Simulation summary

With r2SCAN, we obtain for tetragonal LiIrGe (space group P4/nmm) a Re(ε) at 633 nm of 16 and an imaginary part of the relative permittivity at 633 nm of 16.